| Compound | Symmetry | Case | Theory | Remark | Result |
|---|---|---|---|---|---|
| a-In2O3 | - | O atom (of a hydroxyl; neighbours In at 2.15 Å (which has 5 O), In at 2.17 Å (5 O), In at 2.52 Å (6 O); H at 0.989 Å; 0.99 Å from the defect) at an O vacancy holding two H (charge +2; as one H on metal and a hydroxyl; the missing O was bonded to 4 In; nearest metals In at 2.0 Å, In at 2.3 Å, In at 2.4 Å, In at 2.9 Å and In at 4.0 Å) | r2SCAN ΔSCF | a learned potential made the glass; without the cell's charged background, about 0.2 eV higher per unit of positive charge | ΔBE(O 1s) relative to the O mean in the defect-free film 1.49 eV |
| amorphous Al2O3 on (-201) β-Ga2O3 | - | O atom (bonded to 2 Al at 1.83 to 1.85 Å and 1 Ga at 2.02 Å; 4.4 Å from the defect's centre; 1.0 Å into the amorphous Al2O3 from the interface) at an O vacancy (charge +2; 0.8 Å into the β-Ga2O3 from the interface) in a stack | HSE06 ΔSCF | atoms' shifts narrowly missed their lab check; one small model of the interface; the glass has partly ordered; includes a wider rearrangement of the stack | O 1s core-level shift relative to the same atom in the defect-free structure 1.15 eV |
| baddeleyite-type hafnium oxide | - | Ba_Hf-N_O associate, charge +3, on the O site with 3 Hf at 2.04 to 2.14 Å, atom: O with 1 N at 1.26 Å, 2 Hf at 2.21 to 2.66 Å and 1 Ba at 2.50 Å, 1.3 Å from the defect | r2SCAN ΔSCF | such values missed their lab check; less sure, as charge may have moved towards the hole | O 1s binding energy shift with respect to the corresponding site in the pristine bulk 4.53 eV; O 1s XPS chemical shift vs. the mean of all oxygen sites in the defect-free crystal 4.28 eV; screening contribution to the O 1s binding-energy shift with respect to the corresponding site in the pristine crystal -0.11 eV |
| a-HfO2-coated a-SiO2 | - | O atom (bonded to 3 Hf at 2.01 to 2.07 Å; 2.1 Å from the defect's centre; 3.0 Å into the amorphous HfO2 from the interface) at interstitial H (charge -1; 2.9 Å into the amorphous HfO2 from the interface) in a stack | r2SCAN ΔSCF on HSE06 geometries | atoms' shifts narrowly missed their lab check; one small model of the interface; includes a wider rearrangement of the stack | O 1s core-level shift relative to the same atom in the defect-free structure -0.42 eV |
| bare Al(111) | - | O atom (bonded to C, and to Al of the surface) of intact adsorbed hexafluoroacetylacetone (enol), coverage 0.91 per nm² | RPBE ΔSCF on r2SCAN+rVV10 geometries | not checked against measurements | core-level O 1s binding-energy shift (relative to O bonded to C in gaseous Hhfac, after adding the adsorbate-free surface's work function) -3.23 eV |
| non-crystalline HfO2 on top of a single MoS2 monolayer | - | O atom (bonded to 1 H at 0.97 Å and 2 Hf at 2.10 to 2.17 Å; bonded to the added H; 1.1 Å into the amorphous HfO2 from the interface) at Cl on S's site with added H (charge +1; spin moment 1 μB; 0.6 Å into the monolayer MoS2 from the interface) in a stack | PBEsol ΔSCF on HSE06+D3(BJ) geometries | atoms' shifts narrowly missed their lab check; one small model of the interface; the mean of any spin-split line | core-level shift (CLS) of O 1s from its mean binding energy inside the pristine (defect-free) amorphous HfO2 1.45 eV |
| In-Ga-O in the amorphous phase (In:Ga at. ratio 2:1) | - | O atom (neighbours Ga at 1.84 Å (which has 4 O), Ga at 1.92 Å (4 O), In at 2.18 Å (5 O); 3.68 Å from the defect) at an O vacancy holding one H (charge +1; as H on metal; the missing O was bonded to 1 In and 2 Ga; nearest metals In at 1.6 Å, Ga at 1.9 Å, Ga at 3.2 Å, In at 3.2 Å and Ga at 3.3 Å) | HSE06 ΔSCF on r2SCAN geometries | not checked against measurements; a learned potential made the glass; includes a lasting rearrangement of the glass; without the cell's charged background, about 0.2 eV higher per unit of positive charge | ΔBE(O 1s) relative to the O mean in the defect-free film 0.47 eV |
| non-crystalline In–Ga–Zn oxide with [In]:[Ga]:[Zn] = 2:3:1 | - | O atom (of a hydroxyl; neighbours Ga at 1.89 Å (which has 4 O), In at 2.14 Å (4 O); H at 0.990 Å; 0.99 Å from the defect) at an O vacancy holding two H (charge +2; as one H on metal and a hydroxyl; the missing O was bonded to 1 In and 2 Ga; nearest metals Ga at 1.8 Å, In at 2.2 Å, Ga at 2.5 Å, Ga at 3.4 Å and Ga at 3.8 Å) | r2SCAN ΔSCF | a learned potential made the glass; without the cell's charged background, about 0.2 eV higher per unit of positive charge | ΔBE(O 1s) relative to the O mean in the defect-free film 1.47 eV |
| monoclinic HfO2(001) between TaN(001) electrodes | - | O atom (bonded to 2 Hf at 2.00 to 2.20 Å and 1 Ta at 2.02 Å; 3.7 Å from the defect's centre; 1.8 Å into the monoclinic HfO2(001) from the electrode's outer plane) at Al on Hf's site (3.2 Å into the monoclinic HfO2(001) from the electrode's outer plane) in a stack | r2SCAN ΔSCF | atoms' shifts narrowly missed their lab check; one small model of the interface; the stack has a lower, rebuilt form; includes a wider rearrangement of the stack; atoms move off their sites; the shift's zero is unsure by a few tenths of an eV | oxygen 1s core-electron binding energy relative to its average between 3 and 5.5 Å from the metal in defect-free monoclinic HfO2(001) -0.67 eV |
| amorphous In-Ga-Zn oxide (In:Ga:Zn = 4:1:1) | - | O atom (of a hydroxyl; neighbours Zn at 2.06 Å (which has 4 O), Zn at 2.15 Å (4 O), In at 2.25 Å (6 O); H at 0.973 Å; 0.97 Å from the defect) at interstitial H (charge +1; as a hydroxyl; nearest metals Zn at 2.4 Å, Zn at 2.5 Å, In at 2.6 Å, Ga at 2.6 Å and Ga at 2.8 Å) | HSE06 ΔSCF on r2SCAN geometries | a learned potential made the glass; without the cell's charged background, about 0.2 eV higher per unit of positive charge | ΔBE(O 1s) relative to the O mean in the defect-free film 2.00 eV |
| bare Cu2O(111) | - | O atom (bonded to H and C) of intact adsorbed HCOOH, coverage 0.81 per nm² | HSE06 ΔSCF on r2SCAN+rVV10 geometries | not checked against measurements; another termination may be more stable; the surface is metastable, as it has a lower form; partly dissociated, with a bond stretched by over 18%; includes a rearrangement of the slab; less sure, as electrons probably drifted into a level that the hole pulls down | O 1s core-electron binding energy shift (ΔCEBE) relative to the O with bonded neighbours H and C in HCOOH vapour -2.81 eV |
| beta-gallium oxide | C2/m | In_Ga-Ti_Ga associate, charge +1, on the Ga site with 6 O at 1.94 to 2.07 Å, atom: O with 1 Ga at 1.87 Å, 1 Ti at 1.87 Å and 1 In at 2.16 Å, 1.9 Å from the defect | PBEsol ΔSCF on r2SCAN geometries | such values missed their lab check | O 1s binding energy shift with respect to the corresponding site in the pristine bulk 0.59 eV; O 1s XPS chemical shift vs. the mean of all oxygen sites in the defect-free crystal 0.37 eV |
| Ga-Zn-O in the amorphous phase (Ga:Zn at. ratio 1:1) | - | O atom (neighbours Ga at 1.81 Å (which has 4 O), Zn at 1.87 Å (3 O), Zn at 1.93 Å (4 O); 3.08 Å from the defect) at an O vacancy (charge +2; the missing O was bonded to 3 Ga; nearest metals Ga at 1.8 Å, Ga at 2.2 Å, Ga at 2.5 Å, Zn at 2.9 Å and Zn at 3.8 Å) | LAK ΔSCF on r2SCAN geometries | not checked against measurements; a learned potential made the glass; includes a lasting rearrangement of the glass; without the cell's charged background, about 0.2 eV higher per unit of positive charge | ΔBE(O 1s) relative to the O mean in the defect-free film -0.03 eV |
| hexagonal lanthanum oxide | P-3m1 | O_i-O_i associate, charge -2, on the O site with 6 La at 2.73 Å, atom: O with 1 O at 1.46 Å and 4 La at 2.46 to 3.19 Å, part of the defect | r2SCAN ΔSCF | such values missed their lab check | O 1s XPS chemical shift vs. the mean of all oxygen sites in the defect-free crystal 2.53 eV; initial-state term of ΔEB(O 1s) (reference: mean over O sites in the perfect lattice) 2.12 eV; final-state contribution to the O 1s core-level shift relative to the average over O sites in the perfect crystal 0.41 eV |
| Si(100)-2×1 surface saturated with H–Si–Si–OH dimers, all oriented the same way within a row | - | O atom (in a molecule with no bond to the surface; bonded to S; accepting an H bond from O; one of 2 alike) of intact adsorbed MeSO3H, adsorption density 0.85 nm⁻² | PBEsol ΔSCF on r2SCAN+rVV10 geometries | not checked against measurements; the surface is metastable, as it has a lower form; at best metastable, as a reacted form is lower | O 1s XPS chemical shift from O bound to S in gas-phase methanesulfonic acid (MSA) -1.31 eV |
| (0001) GaN capped with Al2O3 | - | O atom (bonded to 3 Al at 1.72 to 1.87 Å; 3.0 Å from the defect's centre; 2.9 Å into the amorphous Al2O3 from the interface at the Ga face (0001) of GaN) at interstitial H (charge -1; 4.2 Å into the amorphous Al2O3 from the interface at the Ga face (0001) of GaN) in a stack | r2SCAN ΔSCF on HSE06 geometries | atoms' shifts narrowly missed their lab check; one small model of the interface; the glass has partly ordered | core-level shift (CLS) of O 1s from its mean binding energy inside the pristine (defect-free) amorphous Al2O3 -1.12 eV |
| low-density amorphous structure of InGaZnO4 at 4.75 grams per cubic centimetre | - | O atom (of a hydroxyl; neighbours Zn at 1.98 Å (which has 4 O), Zn at 2.10 Å (3 O), In at 2.54 Å (6 O); H at 0.966 Å; 0.97 Å from the defect) at interstitial H (charge -1; as a hydroxyl; nearest metals Zn at 2.6 Å, Zn at 2.7 Å, In at 3.0 Å, Ga at 3.5 Å and In at 3.8 Å) | LAK ΔSCF on r2SCAN geometries | a learned potential made the glass; the structure isn't a minimum in HSE06; metals trap two of the electrons, and in HSE06 such forms are almost never as stable as charge +1; includes a lasting rearrangement of the glass; without the cell's charged background, about 0.2 eV higher per unit of positive charge | ΔBE(O 1s) relative to the O mean in the defect-free film 1.47 eV |
| TiN(111) with a complete NH monolayer at the would-be N positions | - | O atom (bonded to Ti of the surface) of adsorbed atomic O, adsorption density 1.08 nm⁻² | PBEsol ΔSCF on r2SCAN+rVV10 geometries | not checked against measurements; an idealized termination; a bond of the surface opens | shift in O 1s core ionisation energy (binding energy plus adsorbate-free surface work function) relative to oxygen attached to 2 H in H2O gas -8.19 eV |
| rhombohedral lanthanum aluminate | - | V_O-V_O associate, charge +2, atom: O with 2 Al at 1.83 to 1.93 Å and 4 La at 2.60 to 2.84 Å, 2.6 Å from the defect | PBEsol ΔSCF on r2SCAN geometries | such values missed their lab check | O 1s binding energy shift with respect to the pristine bulk 0.39 eV |
| In-Ga-O in the amorphous phase (In:Ga at. ratio 3:1) | - | O atom (neighbours Ga at 1.91 Å (which has 4 O), Ga at 2.06 Å (5 O), In at 2.24 Å (6 O), In at 2.30 Å (5 O); 2.44 Å from the defect) at an O vacancy (charge 0; the missing O was bonded to 2 In and 1 Ga; nearest metals In at 1.9 Å, In at 2.1 Å, Ga at 2.1 Å, In at 3.4 Å and In at 3.5 Å) | LAK ΔSCF on r2SCAN geometries | not checked against measurements; a learned potential made the glass; it may ionize in a larger cell | ΔBE(O 1s) relative to the O mean in the defect-free film 0.06 eV |
| Ga-Zn-O in the amorphous phase (Ga:Zn at. ratio 1:5) | - | O atom (neighbours Zn at 1.92 Å (which has 4 O), Zn at 1.96 Å (4 O), Zn at 1.96 Å (4 O), Zn at 2.00 Å (4 O)), undefected host, quenched structure no. 7 | r2SCAN ΔSCF | not checked against measurements; a learned potential made the glass | ΔBE(O 1s) relative to the O mean in the defect-free film 0.12 eV |
| silanol-terminated SiO2 (α-cristobalite, (101) face) with 4.9 single ≡Si–OH sites per nm² | - | O atom (in C4H12NO3Si; bonded to O and C) of the adsorbed product of the step O-SiMe2(NMe2)* + O3 → O-SiMe(NMe2)(OOOMe)* (earlier: SiMe2(NMe2)2 binds at O-H and loses NMe2 as HNMe2), adsorption density 0.61 nm⁻² | PBEsol ΔSCF on r2SCAN+rVV10 geometries | not checked against measurements; the product may have lower forms; less sure, as electrons probably drifted into a level that the hole pulls down | O 1s core-level shift (CLS) from O bonded to O in the free O3 molecule -2.28 eV |
| bare Cu(111) | - | O atom (bonded to C and Al) of intact adsorbed Al(OMe)3, coverage 1.14 per nm² | PBEsol ΔSCF on r2SCAN+rVV10 geometries | not checked against measurements | core-level O 1s binding-energy shift (relative to O bonded to C and Al in gaseous Al(OMe)3, after adding the adsorbate-free surface's work function) -1.88 eV |
| Si(001) with an overlayer of SiO2 (model 3) | - | O atom (bonded to 2 Si at 1.61 Å with an angle of 140°; 3.6 Å from the defect's centre; 3.0 Å into the amorphous SiO2 from the interface) at a Si dangling bond (backed by three Si, a centre of the Pb family) with added SH (charge 0; 0.3 Å into the amorphous SiO2 from the interface) in a stack | r2SCAN ΔSCF on HSE06 geometries | atoms' shifts narrowly missed their lab check; one small model of the interface | O 1s core-level shift relative to the same atom in the defect-free structure -0.18 eV |
| In-Zn-O in the amorphous phase (In:Zn at. ratio 5:1) | - | O atom (neighbours In at 2.10 Å (which has 6 O), In at 2.15 Å (5 O), In at 2.29 Å (5 O), In at 2.42 Å (6 O)), undefected host, quenched structure no. 5 | LAK ΔSCF on r2SCAN geometries | not checked against measurements; a learned potential made the glass | ΔBE(O 1s) relative to the O mean in the defect-free film 0.22 eV |
| monoclinic HfO2(010) between Mo(110) electrodes with 5.6 more O per nm² | - | O atom (bonded to 1 Al at 2.06 Å and 3 Hf at 2.08 to 2.23 Å; bonded to the added Al; 4.4 Å into the monoclinic HfO2(010) from the electrode's outer plane) at Al on Hf's site (3.3 Å into the monoclinic HfO2(010) from the electrode's outer plane) in a stack | PBEsol ΔSCF on r2SCAN geometries | atoms' shifts narrowly missed their lab check; one small model of the interface; atoms move off their sites | O 1s core-level shift relative to the same atom in the defect-free structure -0.19 eV; O 1s initial-state shift referenced to the same atom without the defect -0.30 eV; O 1s chemical shift due to final-state effects, relative to the same atom in the defect-free system 0.11 eV |
| alpha-alumina | R-3c | Zr_Al-Zr_Al associate, charge 0, atom: O with 2 Al at 1.83 Å and 2 Zr at 2.17 Å, 2.2 Å from the defect | HSE06 ΔSCF on r2SCAN geometries | such values missed their lab check; the ground state's spin is unsure | O 1s binding energy shift with respect to the pristine bulk -0.38 eV |
| MgO (magnesium oxide) | - | point defect Pb_Mg, charge +2, atom: O with 5 Mg at 2.12 to 2.17 Å and 1 Pb at 2.14 Å, 2.1 Å from the defect | r2SCAN ΔSCF | such values missed their lab check | O 1s binding energy shift with respect to the pristine bulk 1.44 eV; initial-state O 1s binding-energy shift with respect to the pristine crystal 2.04 eV; final-state relaxation contribution to the O 1s BE shift from the perfect-lattice value -0.60 eV |
| In-Zn-O in the amorphous phase (In:Zn at. ratio 1:2) | - | O atom (neighbours Zn at 2.02 Å (which has 4 O), In at 2.12 Å (5 O), Zn at 2.16 Å (5 O), In at 2.19 Å (4 O); 2.85 Å from the defect) at an O vacancy (charge 0; the missing O was bonded to 2 In and 1 Zn; nearest metals Zn at 1.6 Å, In at 1.7 Å, In at 1.8 Å, In at 3.3 Å and Zn at 3.6 Å) | LAK ΔSCF on r2SCAN geometries | not checked against measurements; a learned potential made the glass | ΔBE(O 1s) relative to the O mean in the defect-free film 0.27 eV |
| amorphous Al2O3 between Mo(110) electrodes with 6.2 more O per nm² | - | O atom (bonded to 1 B at 1.37 Å and 1 Al at 1.77 Å with an angle of 119°; bonded to the added B; 2.5 Å into the amorphous Al2O3 from the electrode's outer plane) at interstitial B (1.2 Å outside the electrode's outer plane) in a stack | PBEsol ΔSCF on r2SCAN geometries | atoms' shifts narrowly missed their lab check; one small model of the interface; the stack has a lower, rebuilt form; includes a wider rearrangement of the stack; atoms move off their sites | O 1s core-level shift relative to the same atom in the defect-free structure 0.50 eV; O 1s initial-state shift referenced to the same atom without the defect -0.39 eV; O 1s chemical shift due to final-state effects, relative to the same atom in the defect-free system 0.89 eV |
| α-quartz GeO2 | P3121 | Al on Ge's site next to F on O's site, charge 0, atom: O with 1 Al at 1.70 Å and 1 Ge at 1.72 Å, 1.7 Å from the defect | PBEsol ΔSCF on r2SCAN geometries | such values missed their lab check | O 1s binding energy shift with respect to the pristine bulk -0.75 eV |
| cubic scandium oxide | - | F_O-V_O associate, charge +1, atom: O with 4 Sc at 2.10 to 2.18 Å and 1 F at 2.71 Å, 2.6 Å from the defect | HSE06 ΔSCF on r2SCAN geometries | such values missed their lab check | O 1s binding energy shift with respect to the pristine bulk 0.35 eV |